Within r²SCAN ΔSCF on r²SCAN+rVV10 geometries, a surface W atom (bonded to 10 W, and to Cl and Hf of the adsorbate; 0.1 Å above the adsorbate-free surface's top heavy atom; one of 3 alike) beside intact adsorbed HfCl4 on bare (110)-oriented tungsten surface (surface coverage 0.88 nm⁻²) (remark: its lab check passed, but had no case like this) is found to have a W 4f7/2 BE (vs. EF, one-point calibration to experiment) of 31.32 eV, a W 4f7/2 chemical shift referenced to the substrate's own W 4f7/2 line of -0.07 eV, a W 4f7/2 XPS shift due to initial-state effects, measured from the substrate's own peak of 0.09 eV and a ΔBE_final(W 4f7/2) vs. substrate peak of -0.16 eV.